Computed values

Compound & Case & Theory & Remark & Result \\
\hline
dissociative electron capture by gaseous RuBr(CO)$_2$ to give Ru(CO)$_2$⁻ and atomic bromine & - & PBE0-D3(BJ)//ωB97X-D3(BJ) & not checked against measurements & thermochemical threshold energy at 0 K 2.14 eV \\
bare Si(100) in the p(2×2) buckled-dimer reconstruction & C atom (in C9H24HfN3; bonded to 3 H and N; one of 3 alike) of the adsorbed product of the step Hf(NEtMe)4 → Hf(NEtMe)3* + NEtMe*, coverage 0.85 per nm² & r²SCAN+rVV10 & the product may have lower forms & bond length C-H 1.10 Å; bond length C-N 1.46 Å; height above the adsorbate-free surface's top heavy atom 2.2 Å \\
gaseous diethylamine (HNEt2) & C atom (bonded to 3 H and C; one of 2 alike), isolated molecule & r²SCAN+rVV10 & - & bond length C-H 1.09 Å; bond length C-C 1.52 Å \\
O vacancy in a stack of orthorhombic Hf0.5Zr0.5O2 between W(001) electrodes & 9.0 Å from the electrode's outer plane at interface 2, in the orthorhombic Hf0.5Zr0.5O2, at a site bonded to 1 Hf + 2 Zr, 7.5×10¹³ per cm² & HSE06 hybrid DFT & one site in one model; a lone defect's would differ; not checked against measurements & formation energy at the electrode's Fermi level (against O2 molecules) 6.33 eV; scavenging energy to move this site's O into the electrode (negative if favourable) (between the electrode's inner atoms) 6.37 eV; energy to move this site's O to the nearer interface (negative if favourable) 1.59 eV \\
YCl(g) + e⁻ → Y(g) + Cl⁻(g) & - & r²SCAN-D4//ωB97X-D3(BJ) & not checked against measurements; an atom's spin-orbit lowering may be too small & thermochemical threshold energy at 0 K 1.41 eV \\
amorphous hydrogenated silicon carbonitride (a-SiCN:H) containing 39 at.% hydrogen (Si$_{36}$N$_{22}$C$_{28}$H$_{54}$ model) & one HCl molecule, at one cell's lowest site, centred 2.27 Å from the nearest atom of the undisturbed glass, closest contact H to C 2.06 Å & rev-vdW-DF2 on r²SCAN+rVV10 geometries & not checked against measurements; the glass is a bond-switching model; for the intact gas, which may also react with the glass & solution energy (from the free gas, negative if bound) -0.35 eV \\
second transition state for H$_3$PO$_4$-assisted hydrolysis of the Si–N bond in the SiCN cluster model Si(OH)$_3$-N(CH$_3$)$_2$ in aqueous solution & 3 further explicit waters, etchant at 1 mol/L, associative path; at this point: H transfer & ωB97M-V/SMD//B3LYP-D4 & - & Si-N Wiberg bond order (bond to the leaving group) 0.40; intrinsic atomic orbital charge on the central Si 1.85 e; intrinsic atomic orbital charge on the leaving N -0.47 e \\
amorphous Si4O5N2 & reaction Si-N + H2O → Si-OH + H-N of one molecule with one Si-N bond, at one 1.75 Å bond picked for a low transition state, with the attacked Si bonded to 2 O and 2 N, and the leaving N to 3 Si at angles of 115° and 129° to the bond & r²SCAN+rVV10 & a learned potential made the glass; the attacked bond doesn't fully break & zero-point correction to the transition-state energy (relative to the free gas and the empty glass) 0.00 eV; zero-point correction to the reaction energy (from the free gas and the empty glass) 0.14 eV \\